Computed values

Calculations on a Tl dopant on an Al site (TlAl) (site 2 of 3) in La₂PtCu₃Al₄ (#115) (1 in 16) with vdW-DF3-opt1 (remark: doubtful: it includes the strain energy of another functional's geometry) yield a substitution energy E_sub of 0.83 eV. Calculations on a Ru dopant on an Ir site (RuIr) (site 2 of 3) in CrIr₅ (#123) (1 in 45) with HSE yield a substitution energy E_sub of -0.06 eV. With TM, we obtain for a Te dopant on an Al site (TeAl) in ScAlO₃ perovskite (1 in 8) (remark: doubtful: it includes the strain energy of another functional's geometry) a substitution energy E_sub of 10.64 eV. Calculations on a Bi dopant on a Ge site (BiGe) (next to 2 Ge and 2 Sn) in ordered Sn₀.₅Ge₀.₅ (#8) (1 in 18) with HSE yield a substitution energy E_sub of 0.57 eV. Calculations on Sb substituting for Zn (site 1 of 5) in MgZn5SSe5 (Cm) (1 in 15) with PET-OMat-S+D3(BJ) (machine-learned potential) yield a substitution energy E_sub of 2.67 eV. Calculations on a Re dopant on a Fe site (ReFe) (6-fold site) in Fe₃O₄ (#141) (1 in 12) with GGA-PBEsol (remark: doubtful) yield a substitution energy E_sub of 2.59 eV. Calculations on a K dopant on a Sr site (KSr) (next to 12 Al, 3 Ca and 1 Sr) in ordered Sr₀.₇₅Ca₀.₂₅Al₂ (#160) (1 in 12) with HSE (remark: doubtful) yield a substitution energy E_sub of 1.40 eV. Calculations on a Te dopant on a Se site (TeSe) in ordered CdS₀.₅Se₀.₅ (#115) (1 in 8) with GGA-PBEsol yield a substitution energy E_sub of 0.52 eV. Calculations on F substituting for C in AgBC4N4 (P-43m) (1 in 12) with r²SCAN yield a substitution energy E_sub of 2.01 eV. Calculations on an In dopant on a Ta site (InTa) in M'-YTaO₄ (#13) (1 in 4) with r²SCAN+D3(BJ)-ATM yield a substitution energy E_sub of 9.30 eV. Calculations on a Ni dopant on a Sn site (NiSn) in Cd₂SnO₄ (#55) (1 in 4) with HSE yield a substitution energy E_sub of 3.60 eV. With GGA-PBEsol, we obtain for O substituting for S (3-fold site) in SnGe4S2Te3 (Cm) (1 in 6) a substitution energy E_sub of -1.16 eV. Calculations on Te substituting for Sb in Ga4N2AsSb (P-4m2) (1 in 4) with HSE (remark: doubtful) yield a substitution energy E_sub of -0.34 eV. Calculations on a Nb dopant on a vanadium site (Nb(V)) (site 1 of 3) in V₅Mo (#164) (1 in 30) with r²SCAN yield a substitution energy E_sub of 0.31 eV. Calculations on an O dopant on a Se site (OSe) in 2H-TaSe₂ (1 in 16) with rVV10 yield a substitution energy E_sub of -2.35 eV. Calculations on a Se dopant on a P site (SeP) in BaPt₂P (#141) (1 in 8) with GGA-PBEsol yield a substitution energy E_sub of 0.20 eV. Calculations on a Se dopant on a Br site (SeBr) in KHBr₂ (#140) (1 in 16) with WC yield a substitution energy E_sub of 2.76 eV. With mBEEF, we obtain for Tl substituting for Al in SrInAlGe2 (P3m1) (1 in 9) (remark: doubtful: it includes the strain energy of another functional's geometry) a substitution energy E_sub of 0.52 eV. Calculations on Nb substituting for Ta in TaPtS2Se2 (P3m1) (1 in 4) with MACE-MPA-0 (machine-learned potential) (remark: doubtful: it includes the strain energy of another functional's geometry) yield a substitution energy E_sub of -0.03 eV. Calculations on a Pt dopant on a Ti site (PtTi) in rhombohedral BaTiO₃ (1 in 9) with GGA-PBEsol yield a substitution energy E_sub of 7.91 eV. With MACE-MPA-0 (machine-learned potential), we obtain for a Zr dopant on a Nb site (ZrNb) in pyrochlore KNbO₃ (1 in 8) a substitution energy E_sub of -1.22 eV. Calculations on Pb substituting for Sr in Sr6TaO8 (Fm-3m) (1 in 12) with HSE yield a substitution energy E_sub of 2.18 eV. Calculations on a Pb dopant on a Pd site (PbPd) in cubic PdSe₂ (1 in 8) with WC (remark: doubtful: it includes the strain energy of another functional's geometry) yield a substitution energy E_sub of 0.85 eV. Calculations on an Ir dopant on a Sb site (IrSb) (3-fold site) in stibnite Sb₂S₃ (1 in 24) with rVV10 yield a substitution energy E_sub of 0.98 eV.